First-principles data

gamma′-Fe<sub>4</sub>C, [111] axis strained uniaxially by +3%; TPSS; density of states within about 0.2 eV of the Fermi energy: 1.087 states/eV per atom; spin polarization near the Fermi level: -53.10 %; maximum spin magnetic moment on a single atom: 3.050 μ_B
tetragonal Ag1 Al1 Co1 Ti1 (P4mm), biaxially strained by -1.2% in the (001) plane; PBE; density of states within about 0.2 eV of the Fermi energy: 0.921 states/eV per atom; strain energy E<sub>s</sub>: 1.157 meV atom⁻¹; mean in-plane normal stress in the tension-positive convention: -1.274 GPa
orthorhombic B1 C3 Mo6 (Amm2); r2SCAN+SOC; density of states within about 0.2 eV of the Fermi energy: 0.540 states/eV per atom
rock-salt InP (Fm-3m); PBEsol+SOC; density of states within about 0.2 eV of the Fermi energy: 0.548 states/eV per atom; Fermi-surface average of v<sub>F</sub>: 7.202 10⁵ m/s
Al2NP (P-4m2); PBEsol (remark: doubtful); density of states within about 0.2 eV of the Fermi energy: 0.099 states/eV per atom
tetragonal Ag1 Al4 Ir1 Ni2 (P4/mmm); revTPSS; density of states within about 0.2 eV of the Fermi energy: 0.422 states/eV per atom
TiZrCN (P4/mmm), +1.5% uniaxial strain along [100]; PBEsol; density of states within about 0.2 eV of the Fermi energy: 0.324 states/eV per atom; Fermi-surface average of v<sub>F</sub>: 6.209 10⁵ m/s; strain energy E<sub>s</sub>: 3.059 meV atom⁻¹; uniaxial stress (tension positive): 5.952 GPa
trigonal C3 Nb2 Si3 Sn2 (P3m1); rev-vdW-DF2; density of states within about 0.2 eV of the Fermi energy: 0.666 states/eV per atom
LuB6 (Pm-3m); LDA; density of states within about 0.2 eV of the Fermi energy: 0.113 states/eV per atom
cubic Ag7 Li1 (Fm-3m), strained +4.5% in shear between [001] and [110]; SCAN (remark: doubtful: the k-mesh, or the interpolation on it, may be too coarse); density of states within about 0.2 eV of the Fermi energy: 0.276 states/eV per atom
hexagonal Mo1 Re1 Te4 (P-6m2); rVV10; density of states within about 0.2 eV of the Fermi energy: 0.585 states/eV per atom; spin polarization near the Fermi level: 22.63 %; maximum spin magnetic moment on a single atom: 0.400 μ_B
Cd2SSe (R-3m); PBE; density of states within about 0.2 eV of the Fermi energy: 0.109 states/eV per atom
rhombohedral C1 Hf1 N1 Nb1 (R3m), [0001] axis strained uniaxially by -1.5%; WC; density of states within about 0.2 eV of the Fermi energy: 0.338 states/eV per atom; Fermi-surface average of v<sub>F</sub>: 6.626 10⁵ m/s
monoclinic Ge1 Ni1 Pt1 Si1 (P2<sub>1</sub>/m); AM05; density of states within about 0.2 eV of the Fermi energy: 0.353 states/eV per atom
cubic Ga1 Li2 Pt1 (F-43m), biaxially strained by +3% in the (110) plane; PBE; density of states within about 0.2 eV of the Fermi energy: 0.347 states/eV per atom; Fermi-surface average of v<sub>F</sub>: 8.427 10⁵ m/s
orthorhombic NiGe; LDA; density of states within about 0.2 eV of the Fermi energy: 0.273 states/eV per atom